Computed values

crystal  space group  system  functional  remark  mean phonon-defect scattering rate τ⁻¹ at 2 THz from the force-constant perturbation VK alone [ns⁻¹]  mean phonon-defect scattering rate τ⁻¹ at 3 THz from the force-constant perturbation VK alone [ns⁻¹]  mean phonon-defect scattering rate τ⁻¹ at 4 THz from the force-constant perturbation VK alone [ns⁻¹]  mean phonon-defect scattering rate τ⁻¹ at 6 THz from the force-constant perturbation VK alone [ns⁻¹]  mean phonon-defect scattering rate τ⁻¹ at 8 THz from the force-constant perturbation VK alone [ns⁻¹]  mean phonon-defect scattering rate τ⁻¹ at 12 THz from the force-constant perturbation VK alone [ns⁻¹]
3C-SiC  #216  Sr_C center, charge state +4, free-carrier scattering neglected, defect concentration 1 × 10²⁰ cm⁻³  r²SCAN + T-matrix and Boltzmann transport  this method missed its lab check on dopants that give free carriers; the defect's scattering is probably a little low; rough, as an atom is too loosely held to be harmonic  5.9  100  14  40  180  190